Calculated properties

## ThOsH6 (R-3m), +1% biaxial strain in the (10-10) plane
r2SCAN meta-GGA results
εs: 52

## In4PAsSb2 (R3m), at 1.5 GPa
HSE06 hybrid DFT results
computed band gap: 0.0 eV

## GaAu2Zr3 (P4/mmm, #123)
OFR2 results
computed band gap: 0.0 eV

## Mo2Ru3Ag2Rh (Amm2)
PET-OMat-S (machine-learned potential) results
lowest optical phonon frequency at Γ (imaginary shown as negative): 53.28 1/cm

## Ir2MoTi3 (Cmmm, #65), (001)-plane biaxial strain: -0.5%
HSE06 hybrid DFT results
computed band gap: 0.0 eV

## K2PCl5 (I4mm, #107)
r²SCAN+D3(BJ) results
remark: without LO-TO splitting
top zone-centre optical mode: 494 1/cm

## ordered CsLiCdSe1.5S0.5 (C2, #5)
r2SCAN meta-GGA results
remark: without LO-TO splitting
top zone-centre optical mode: 337 1/cm

## AlGaZn3 (P6_3mc, #186)
GGA-PBEsol results
B0: 81 GPa

## ordered KSnTe0.5Se2.5 (P1, #1)
mBJ results
harmonic mean of the directional hole effective masses: 1.967 mₑ

## Hg2SnGeP4 (I-4)
HSE06 hybrid DFT results
CBM effective mass: 0.04 mₑ

## PtRu3Sc2 (R-3m, #166)
GGA-PBEsol results
C33: 344.5 GPa
C44: 93.28 GPa
polycrystalline Poisson's ratio ν (Hill average): 0.330
isotropic aggregate VP: 5.577 km s⁻¹
transverse elastic wave velocity in the polycrystal: 2.812 km s⁻¹
elastic Debye temperature θD: 371.5 K

## PbLu2I2 (R-3m, #166), (0001)-plane biaxial strain: -2.25%
HSE06+D3(BJ) results
remark: doubtful: the gap is so narrow that the bands may be crossed or inverted
computed band gap: 0.1 eV

## Au2InPd2Sb (P-4m2)
GGA-PBEsol results
remark: without LO-TO splitting
top zone-centre optical mode: 181 1/cm

## AuLaGe2 (R-3m, #166)
SG4 results
density of states within about 0.2 eV of the Fermi energy: 0.251 states/eV per atom
⟨vF⟩: 5.509 10⁵ m/s
product of resistivity and electron mean free path, averaged over directions: 31.05 10⁻¹⁶ Ω m²
ρλ figure of merit for basal-plane transport: 28.45 10⁻¹⁶ Ω m²
ρ × λ parallel to the c axis: 37.97 10⁻¹⁶ Ω m²

## ordered Sn0.25Ge0.125Si0.625 (R3m, #160)
HSE06 hybrid DFT results
computed direct gap Eg,dir: 0.752 eV

## MgGeO3 (P21/m)
SevenNet-0+D3(BJ) (machine-learned potential) results
lowest optical phonon frequency at Γ (imaginary shown as negative): 82.40 1/cm

## CuRu2W (Pmmm, #47)
r2SCAN meta-GGA results
density of states within about 0.2 eV of the Fermi energy: 0.468 states/eV per atom
⟨vF⟩: 3.984 10⁵ m/s
intraband plasma frequency ωp (isotropic average): 4.186 eV
product of resistivity and electron mean free path, averaged over directions: 14.35 10⁻¹⁶ Ω m²

## AgIrTi4 (P4/mmm, #123)
HSE06 hybrid DFT results
atomic volume: 16 Å³ per atom

## ordered W0.5Mo0.5S0.5Se1.5 (P3m1, #156)
GFN1-xTB (tight binding) results
remark: doubtful: it relaxed to a cell whose proportions differ from the given one's by over 8%
atomic volume: 19 Å³ per atom

## SnPb3Se3Te (R3m, #160), (0001)-plane biaxial strain: -3%
GGA-PBEsol results
lowest optical phonon frequency at Γ (imaginary shown as negative): 40.87 1/cm

## Pd2Ta5 (I4/mmm, #139), (001)-plane biaxial strain: +2.4%
OFR2 results
computed band gap: 0.0 eV

## Hf2TeSe (Pc)
GGA-PBEsol results
atomic volume: 21 Å³ per atom

## ZnGaAlSe3Te (P1)
GGA-PBEsol results
B0: 40 GPa

## ScK2RbCl6 (R-3, #148)
r2SCAN meta-GGA results
atomic volume: 32 Å³ per atom